Within rev-vdW-DF2, atomic H adsorbed on Ru(10-15) precovered with 3.0 tmm per nm² (1.35 nm² cell, tmm: trimethylenemethane) (remark: the search may have missed a lower arrangement of the layer) is found to have a q$_{Bader}$(ads) of -0.26 e, an adsorbate-induced work function change of 0.03 eV and a highest harmonic vibrational frequency of the adsorbate of 1130 cm^-1. SiMe4 adsorbed on hydroxylated β-Ga2O3(010), with 5.8 terminal OH and 5.8 bridging OH per nm² (intact molecule, surface coverage 0.73 nm^-2) was studied in r²SCAN+rVV10, where its total Bader charge summed over the adsorbate atoms, net of nuclear charge equals 0.02 e and its change in vacuum level on adsorption equals -0.07 eV. Within rev-vdW-DF2, adsorbed atomic Cl on Si-terminated Mo$_3$Si(110) precovered with 11.8 × 10¹⁴ N atoms/cm² (supercell area of 1.35 nm²) (remark: the surface itself rearranges; the layer rearranges into a higher form than its reference, and a lower one may exist; the layer has a lower arrangement that the search missed; may include a further rebuilding of the surface) is found to have a q$_{Bader}$(ads) of -0.74 e, an adsorbate-induced work function change of -0.05 eV and a highest harmonic vibrational frequency of the adsorbate of 363 cm^-1. SiH$_3$SiHSiH$_3$ adsorbed on Ni-terminated δ-Ni$_2$Si(100) (axes b < a < c) precovered with 2.9 PF$_3$ per nm² (supercell area of 1.05 nm²) was studied in rev-vdW-DF2 (remark: the layer rearranges into a higher form than its reference, and a lower one may exist; an adsorbate has partly split), where its q$_{Bader}$(ads) equals 0.50 e, its adsorbate-induced work function change equals -0.25 eV and its highest harmonic vibrational frequency of the adsorbate equals 2206 cm^-1. Within rev-vdW-DF2, platinum adatom on Si-terminated PtSi(011) (lattice axes b < a < c) bearing 5.1 preadsorbed Cl atoms per square nanometre (supercell area of 1.58 nm²) (remark: the surface itself rearranges) is found to have a q$_{Bader}$(ads) of -0.83 e, an adsorbate-induced work function change of 0.03 eV and a highest harmonic vibrational frequency of the adsorbate of 126 cm^-1. Within rev-vdW-DF2, RhCl(CO)$_2$ on the Al/Rh-terminated (110) surface of RhAl at an initial Cl coverage of 5.9 atoms nm⁻² (supercell area of 1.01 nm²) (remark: an adsorbed state may be short-lived) is found to have a q$_{Bader}$(ads) of -1.21 e, an adsorbate-induced work function change of 0.38 eV and a highest harmonic vibrational frequency of the adsorbate of 2027 cm^-1. Within rev-vdW-DF2, RhCl(CO)$_2$(ads) on H-precovered Rh(211) with an H areal density of 11.2 × 10^14 cm⁻² (supercell area of 1.07 nm²) is found to have a q$_{Bader}$(ads) of -0.35 e, an adsorbate-induced work function change of 0.35 eV and a highest harmonic vibrational frequency of the adsorbate of 2006 cm^-1. CoCp2 adsorbed on hydroxylated bixbyite Y2O3(111), with 3.1 bridging OH per nm² (intact molecule, surface coverage 0.52 nm^-2) was studied in r²SCAN+rVV10, where its total Bader charge summed over the adsorbate atoms, net of nuclear charge equals -0.02 e, its change in vacuum level on adsorption equals -0.17 eV and its absolute Hirshfeld spin moment of the adsorbate equals 0.97 μB. ZrCl$_4$ adsorbed on the clean IrO$_2$(110) surface (intact molecule, surface coverage 0.83 nm^-2) was studied in r²SCAN+rVV10 (remark: partly dissociated, with a bond stretched by over 18%; the thin slab distorts; at best metastable, as a reacted form is lower in r2SCAN+rVV10), where its total Bader charge summed over the adsorbate atoms, net of nuclear charge equals 0.30 e and its work function shift upon adsorption equals 0.72 eV. pyridine adsorbed on α-cristobalite SiO2(101) with 4.9 OCH3 per nm² (intact molecule, surface coverage 0.61 nm^-2) was studied in r²SCAN+rVV10 (remark: distant slab atoms move, so it may depend on the cell's size), where its total Bader charge summed over the adsorbate atoms, net of nuclear charge equals 0.01 e and its change in vacuum level on adsorption equals 0.49 eV. Within rev-vdW-DF2, atomic Cl adsorbed on Si-terminated MnP-type RhSi(011) (axes b < a < c) precovered with 15.2 F per nm² (supercell area of 1.58 nm²) (remark: the surface itself rearranges; the layer rearranges into a lower form than its reference; an adsorbed state may be short-lived; the layer has a lower arrangement that the search missed; may include a further rebuilding of the surface; the layer is metastable) is found to have a q$_{Bader}$(ads) of -0.38 e, an adsorbate-induced work function change of 0.03 eV and a highest harmonic vibrational frequency of the adsorbate of 255 cm^-1. atomic Cl adsorbed on Si-terminated NbSi2(10-12) precovered with 7.8 CH3 per nm² (1.53 nm² cell) was studied in rev-vdW-DF2 (remark: the surface itself rearranges; may include a further rebuilding of the surface), where its q$_{Bader}$(ads) equals -0.63 e, its adsorbate-induced work function change equals 0.07 eV and its highest harmonic vibrational frequency of the adsorbate equals 219 cm^-1.